Computed values

HSEsol predicts that the (001) surface of SrMgGe3 in Cmcm (6.1 Å film) (remark: doubtful: it includes the strain energy of another functional's geometry) has a specific surface energy of 0.77 J/m2.
r2SCAN predicts that the (010) face of orthorhombic KCNS (16.4 Å thick layer) has a specific surface energy of 0.21 J/m2.